Computed values

1. ordered AlP0.5As0.5 [R3m, no. 160], -1% (0001) biaxial strain: GGA-PBEsol computed VBM–CBM gap 1.16 eV
2. Mg2SnSe2Te [P3m1, no. 156], at a pressure of 1.5 GPa: GGA-PBE (remark: doubtful: the gap is so narrow that the bands may be inverted) harmonic mean of the directional hole effective masses 0.341 mₑ
3. Zr2TiPtSi4 [Pm], -1% biaxial strain in the (001) plane: GGA-PBEsol energy difference ΔE with respect to the unstrained lattice 1.319 meV/atom, mean in-plane normal stress in the tension-positive convention -1.539 GPa
4. LaYSc2O6 [I-42m, no. 121]: GGA-PBE (remark: doubtful) harmonic mean of the directional hole effective masses 1.028 mₑ
5. hexagonal-diamond germanium [P63/mmc, no. 194], [11-20] axis strained uniaxially by +2.4%: AM05 lowest zone-center optical phonon frequency (negative if imaginary) 50.59 1/cm
6. ordered Cd0.5Hg0.5Se [P-4m2, no. 115], -4.5% (001) biaxial strain: LDA cell volume per atom 27.6 Å³/atom
7. GeSSe, sheet: PW91 (remark: doubtful) vacuum work function 5.52 eV
8. chalcopyrite BeSnAs2 [I-42d], -0.5% uniaxial strain along [110]: GGA-PBEsol cell volume per atom 21.8 Å³/atom